First-principles data

C1 O1 V2 (space group I4_1/amd); r²SCAN; DOS within ~0.2 eV of EF: 0.844 states/eV per atom